crystal; system; method; remark; result
gaseous OsH3; name: osmium trihydride; ωB97M-V//ωB97X-D3(BJ); not checked against measurements; "vertical ionization energy 8.69 eV; adiabatic ionization potential 8.44 eV; vertical electron affinity (VEA) 0.76 eV"
gaseous Ge(OAc)2; name: bis(acetato)germanium; r2SCAN-D4//ωB97X-D3(BJ); not checked against measurements; "vertical ionization energy 9.04 eV; adiabatic ionization potential 8.46 eV; adiabatic electron affinity (anion optimises to a rearranged structure) 0.73 eV; VDE of the anion after isomerisation 1.99 eV"